Calculated properties

Cu$_{2}$ZnSnO$_{4}$ (space group C2/m, monoclinic) | r2SCAN+D3(BJ) | volume per atom: 12.3 Å3/atom
tetragonal NbO10P2Sb (space group #99) | DFT (r2SCAN) | a-axis length: 6.441 Å | unit cell dimension c: 3.935 Å | crystallographic density D$_{x}$: 4.441 g/cm3 | avg. NN distance r$_{NN}$: 1.626 Å | shortest Nb–neighbor distance in the first coordination shell: 1.776 Å | longest Nb bond length in the first coordination shell: 2.158 Å
InY2AlN4 (space group I-4) | hybrid DFT (HSE06) (remark: without LO-TO splitting) | highest Γ-point phonon frequency: 634 1/cm
BaPbS2 (space group Pm) | optB88-vdW | E$_{form}$: -1.59 eV per atom